DFT results

1. Pb3Sn5Se8 (Cm): vdW-DF2 (remark: doubtful: it includes the strain energy of another functional's geometry) energy of mixing from SnSe and PbSe in the Pnma structure 25.71 meV/atom
2. PbSnSe2 (Pmc2_1): PET-OMat-S (machine-learned potential) (remark: doubtful: it includes the strain energy of another functional's geometry) energy of mixing from SnSe and PbSe in the Pnma structure 22.57 meV/atom